Computed values

## amorphous SiO2 with 4.1 OH per nm², reaction O-H* + AlCl3 → O-AlCl2* + HCl at a full inhibitor layer of (dimethylamino)trimethylsilane (bound by SiMe3(NMe2) + H* → SiC3H9* + C2H7N; 2.8 per nm²), less one molecule per cell,, 1.45 nm² cell, gas at 10 Pa
transition-state theory on r²SCAN+rVV10 results
remark: not checked against measurements; one patch of a glass that a learned potential made; the slab has a lower form; with estimated vibrations
Arrhenius activation energy of the reaction from the adsorbed state (250 °C): 0.62 eV
log10 of the prefactor of the reaction from the adsorbed state in s⁻¹ (250 °C): 13.1
log10 of the rate constant of the reaction from the adsorbed state in s⁻¹ (250 °C): 7.1
log10 of the reverse rate constant in s⁻¹ (250 °C): 8.1
Arrhenius activation energy of desorption of the gaseous product (250 °C): 0.32 eV
log10 of the prefactor of desorption of the gaseous product in s⁻¹ (250 °C): 15.7

## bare W(110) surface, reaction [C2H3O2]* + HfCpCl3 → Cl* + [C2H3O2]Hf(C5H5)Cl2* (HfCpCl3 = trichloro(cyclopentadienyl)hafnium) at a full inhibitor layer of acetic acid (bound by AcOH → C2H3O2* + ½ H2; 7.4 per nm²), less one molecule per cell,, 1.48 nm² supercell, gas pressure 10 Pa
transition-state theory on rev-vdW-DF2//r²SCAN+rVV10 results
remark: not checked against measurements; an unconfirmed saddle; with estimated vibrations
Arrhenius activation energy of the reaction from the adsorbed state (250 °C): 2.46 eV
log10 of the rate constant of the reaction from the adsorbed state in s⁻¹ (250 °C): -11.5
log10 of the forward rate per site in s⁻¹, ignoring the reverse reaction (250 °C): -22.9

## a-Si3N4 slab terminated by NH2 (4.3 nm⁻²) and NH (4.3 nm⁻²), reaction N-H* + Hf(MeCp)2Me(OMe) → N-Hf(MeCp)2Me* + MeOH (Hf(MeCp)2Me(OMe) = methoxo(methyl)bis(methylcyclopentadienyl)hafnium) at a full inhibitor layer of acetic acid (bound by AcOH + NH2* → C2H3O2* + NH3; 4.3 per nm²), 1.16 nm² supercell, gas pressure 10 Pa
transition-state theory on HSE06-D3(BJ)//r²SCAN+rVV10 results
remark: not checked against measurements; a spectator ligand has slipped on or left its metal; its edge-sharing tetrahedra may be unusually reactive; one patch of a glass that a learned potential made; the slab has a lower form; with estimated vibrations
Arrhenius activation energy of the reaction from the adsorbed state (250 °C): 2.43 eV
log10 of the rate constant of the reaction from the adsorbed state in s⁻¹ (250 °C): -13.6
log10 of the reverse rate constant in s⁻¹ (250 °C): 10.5
log10 of the reaction probability per collision (250 °C): -25.1

## bare Ru(0001) surface, reaction Ru(cymene)(chd) → C16H21Ru* + H* (by C-H scission; Ru(cymene)(chd) = (1,3-cyclohexadiene)(p-cymene)ruthenium) at a full inhibitor layer of butanethiol (bound by BuSH → C4H9S* + ½ H2; 5.7 per nm²), less one molecule per cell,, 1.57 nm² supercell, gas pressure 10 Pa
transition-state theory on r²SCAN+rVV10 results
remark: not checked against measurements; an unconfirmed saddle; with estimated vibrations
Arrhenius activation energy of the reaction from the adsorbed state (250 °C): 0.89 eV
log10 of the prefactor of the reaction from the adsorbed state in s⁻¹ (250 °C): 12.3
log10 of the rate constant of the reaction from the adsorbed state in s⁻¹ (250 °C): 3.7
log10 of the reverse rate constant in s⁻¹ (250 °C): 8.6
log10 of the reaction probability per collision (250 °C): -8.7

## TiN(100) (clean surface), reaction IMe → C5H7N2* + H* (by C-H scission, on the surface's metal atoms; IMe = 1,3-dimethylimidazol-2-ylidene), 1.16 nm² supercell, gas pressure 10 Pa
transition-state theory on rev-vdW-DF2//r²SCAN+rVV10 results
remark: this method missed its lab check on sticking probabilities
Arrhenius activation energy of the reaction from the adsorbed state (250 °C): 1.32 eV
log10 of the rate constant of the reaction from the adsorbed state in s⁻¹ (250 °C): -0.1
log10 of the reverse rate constant in s⁻¹ (250 °C): 2.3
log10 of the reaction probability per collision (250 °C): -5.4

## OH-terminated amorphous HfO2 (6.7 OH nm⁻²), reaction O-H* + HfCp(NMe2)3 → O-Hf(C5H5)(NMe2)2* + HNMe2 (HfCp(NMe2)3 = (cyclopentadienyl)tris(dimethylamido)hafnium) at a full inhibitor layer of 3-hexyne (bound by hexyne + H* → C6H11*; 2.5 per nm²), less one molecule per cell,, 1.19 nm² supercell, gas pressure 10 Pa
transition-state theory on optB88-vdW//r²SCAN+rVV10 results
remark: not checked against measurements; one patch of a glass that a learned potential made; with estimated vibrations
Arrhenius activation energy of the reaction from the adsorbed state (250 °C): 0.72 eV
log10 of the rate constant of the reaction from the adsorbed state in s⁻¹ (250 °C): 4.5
log10 of the reaction probability per collision (250 °C): -2.1

## OH-terminated amorphous Al2O3 (7.2 OH nm⁻²), reaction [C2H5O]* + Hf(NMe2)4 → NMe2* + [C2H5O]Hf(NMe2)3 (Hf(NMe2)4 = tetrakis(dimethylamido)hafnium) at a full inhibitor layer of ethanol (bound by EtOH + OH* → C2H5O* + H2O; 5.4 per nm²), less one molecule per cell,, 1.11 nm² supercell, gas pressure 10 Pa
transition-state theory on r²SCAN+rVV10 results
remark: not checked against measurements; from a constrained structure, not a true saddle; one patch of a glass that a learned potential made; the slab has a lower form; with estimated vibrations
Arrhenius activation energy of the reaction from the adsorbed state (250 °C): 1.17 eV
log10 of the prefactor of the reaction from the adsorbed state in s⁻¹ (250 °C): 9.9
log10 of the rate constant of the reaction from the adsorbed state in s⁻¹ (250 °C): -1.4
log10 of the reverse rate constant in s⁻¹ (250 °C): 4.1
log10 of the reaction probability per collision (250 °C): -13.2